DFT results

We ran PBEsol ΔSCF on HSE06 geometries on a C atom (bonded to 3 Si at 1.78 to 1.79 Å; 0.0 Å from the defect's centre; 0.8 Å into the 4H-SiC from the interface at the C face (000-1) of 4H-SiC) at a C dangling bond (backed by three Si) (charge -1; 0.8 Å into the 4H-SiC from the interface at the C face (000-1) of 4H-SiC) in a stack of SiO$_{2}$ on the {0001} faces of 4H-SiC (structural model 2) (remark: atoms' shifts narrowly missed their lab check; one small model of the interface) and found that its C 1s XPS chemical shift from the mean binding energy in the defect-free 4H-SiC interior is -2.03 eV, its C 1s ΔBE (initial-state part, ref. mean BE inside 4H-SiC without the defect) is -1.98 eV and its C 1s CLS, final-state part (ref. mean line inside defect-free 4H-SiC) is -0.05 eV.